Calculations on AlGaCu2Te4 (I-4, no. 82) with r2SCAN+rVV10 yield a max. AOFM for longitudinal acoustic waves of 56.10 10⁻¹⁵ s³/kg, a maximum Brillouin figure of merit n⁷p²/(ρv) of 167 10⁻⁹ m² s/kg, a pressure derivative of the average refractive index (dn/dP) of -13.78 10⁻³ per GPa and a maximum stress-optic constant C of 42.68 per TPa.

Calculations on CaAl2Ge2O8 (P-1) with r2SCAN+rVV10 yield a max. AOFM for longitudinal acoustic waves of 1.21 10⁻¹⁵ s³/kg, a maximum Brillouin figure of merit n⁷p²/(ρv) of 54.8 10⁻⁹ m² s/kg, a pressure derivative of the average refractive index (dn/dP) of 3.30 10⁻³ per GPa and a maximum stress-optic constant C of 6.72 per TPa.

With r2SCAN+rVV10, we obtain for Cd3Te2Se (Cc, no. 9) a max. AOFM for longitudinal acoustic waves of 18.30 10⁻¹⁵ s³/kg, a maximum Brillouin figure of merit n⁷p²/(ρv) of 12.6 10⁻⁹ m² s/kg, a pressure derivative of the average refractive index (dn/dP) of -8.00 10⁻³ per GPa and a maximum stress-optic constant C of 45.27 per TPa.

With r2SCAN+rVV10, we obtain for Rb2Se5 (P2_12_12_1, no. 19) a max. AOFM for longitudinal acoustic waves of 920.95 10⁻¹⁵ s³/kg, a maximum Brillouin figure of merit n⁷p²/(ρv) of 5761 10⁻⁹ m² s/kg, a pressure derivative of the average refractive index (dn/dP) of 142.93 10⁻³ per GPa and a maximum stress-optic constant C of 163.6 per TPa.

Calculations on alpha-V2Zn2O7 with r2SCAN+rVV10 yield a max. AOFM for longitudinal acoustic waves of 26.65 10⁻¹⁵ s³/kg, a maximum Brillouin figure of merit n⁷p²/(ρv) of 707.3 10⁻⁹ m² s/kg, a pressure derivative of the average refractive index (dn/dP) of 19.19 10⁻³ per GPa and a maximum stress-optic constant C of 11.22 per TPa.

With r2SCAN+rVV10, we obtain for NbTi8AlCa10Si10O50 (P-1, no. 2) a max. AOFM for longitudinal acoustic waves of 0.39 10⁻¹⁵ s³/kg, a maximum Brillouin figure of merit n⁷p²/(ρv) of 65.4 10⁻⁹ m² s/kg, a pressure derivative of the average refractive index (dn/dP) of 0.91 10⁻³ per GPa and a maximum stress-optic constant C of 7.80 per TPa.

Calculations on ordered Cd0.5Zn0.5Te (I-42d, no. 122) with r2SCAN+rVV10 yield a max. AOFM for longitudinal acoustic waves of 17.19 10⁻¹⁵ s³/kg, a maximum Brillouin figure of merit n⁷p²/(ρv) of 26.8 10⁻⁹ m² s/kg, a pressure derivative of the average refractive index (dn/dP) of -5.70 10⁻³ per GPa and a maximum stress-optic constant C of 41.7 per TPa.

With r2SCAN+rVV10, we obtain for Ag2CdSiS4 (I-42m) a max. AOFM for longitudinal acoustic waves of 6.06 10⁻¹⁵ s³/kg, a maximum Brillouin figure of merit n⁷p²/(ρv) of 747.5 10⁻⁹ m² s/kg, a pressure derivative of the average refractive index (dn/dP) of 5.05 10⁻³ per GPa and a maximum stress-optic constant C of 56.1 per TPa.

With r2SCAN+rVV10, we obtain for scheelite-type YAsO4 (I41/a) a max. AOFM for longitudinal acoustic waves of 0.17 10⁻¹⁵ s³/kg, a maximum Brillouin figure of merit n⁷p²/(ρv) of 9.7 10⁻⁹ m² s/kg, a pressure derivative of the average refractive index (dn/dP) of 0.57 10⁻³ per GPa and a maximum stress-optic constant C of 4.15 per TPa.

Calculations on ε-V4Ag2O11 with r2SCAN+D4 yield a max. AOFM for longitudinal acoustic waves of 41.21 10⁻¹⁵ s³/kg, a maximum Brillouin figure of merit n⁷p²/(ρv) of 2332.1 10⁻⁹ m² s/kg, a pressure derivative of the average refractive index (dn/dP) of 24.12 10⁻³ per GPa and a maximum stress-optic constant C of 13.6 per TPa.

With r2SCAN+rVV10, we obtain for SnTi2CaO6 (Amm2, no. 38) a max. AOFM for longitudinal acoustic waves of 14.66 10⁻¹⁵ s³/kg, a maximum Brillouin figure of merit n⁷p²/(ρv) of 619 10⁻⁹ m² s/kg, a pressure derivative of the average refractive index (dn/dP) of 12.67 10⁻³ per GPa and a maximum stress-optic constant C of 7.20 per TPa.

With r2SCAN+rVV10, we obtain for Nd(HCO2)(SO4)·H2O (P41) a max. AOFM for longitudinal acoustic waves of 7.18 10⁻¹⁵ s³/kg, a maximum Brillouin figure of merit n⁷p²/(ρv) of 202.4 10⁻⁹ m² s/kg, a pressure derivative of the average refractive index (dn/dP) of 10.28 10⁻³ per GPa and a maximum stress-optic constant C of 10.5 per TPa.